rock-salt yttrium phosphide(100), YP termination above YP / r²SCAN / surface formation energy 0.81 J/m²
Cu2WO4(010) [P-1, triclinic], a half layer of O termination above a half layer of O and CuW / r²SCAN / surface formation energy 0.22 J/m²
C7H9Cl4Hg2NO(100) [P-1, triclinic], H termination above Cl, O, H, Cl, C, H and HgC3H3 / r²SCAN+rVV10 / surface formation energy 0.19 J/m²
rock-salt praseodymium arsenide(110), PrAs termination above PrAs / r²SCAN+rVV10 / surface formation energy 1.47 J/m²
La2PtAl6Si4 [R-3m], (10-11) surface, ending in La over Al / r²SCAN / surface formation energy 1.22 J/m²
LaP5 (lanthanum pentaphosphide) [P2_1/m, monoclinic], (010) surface, 2 P termination above P / r²SCAN / surface formation energy 0.93 J/m²
BaPO3F (barium monofluorophosphate) [P2_1/c, monoclinic], (10-1) surface, OF termination above F / r²SCAN / surface formation energy 0.37 J/m²
NaCaAsO4(100) [Pnma, orthorhombic], Ca termination above 2 O / r²SCAN / surface formation energy 1.08 J/m²
Pd2P2O7 (palladium pyrophosphate) [C2/c, monoclinic], (100) surface, a half layer of Pd termination above O / r²SCAN / surface formation energy 0.75 J/m²
Sr6Mg7H26 [C2/m], (010) surface, ending in half a plane of Mg2H16 over Sr6Mg5H10 / r²SCAN / surface formation energy 0.64 J/m²
chalcopyrite magnesium germanium phosphide(001), a half layer of P termination above MgGe / r²SCAN / surface formation energy 0.96 J/m²
Mg2ZnIn [P4/mmm], (001) surface, ending in half a plane of In over Mg / r²SCAN / surface formation energy 0.77 J/m²